Computed values

RPBE run on B2 NiAl, Cu-for-Ni substitution (remark: not checked against measurements) finished: isotropic elastic dipole (positive for lattice expansion) = 2.1 eV